First-principles data

Task: estimate the r2SCAN result for ZnO (wurtzite), Cd content 16.7% of cation sites (zero stress, one Zn40Cd8O48 special quasirandom structure (SQS)) (remark: not checked against measurements).
Answer: kt2 (electromechanical coupling) 9.1 %

Task: estimate the r2SCAN + T-matrix and Boltzmann transport result for an Al dopant on a C site in 4H-carborundum (4H, hex. C site, net charge -1, 1E+20 defects/cc, excl. free-carrier scattering, orientation avg.) (remark: this method missed its lab check on dopants that give free carriers).
Answer: lattice thermal conductivity κL at 300 K in the mass-only approximation for defect scattering 373 W/m·K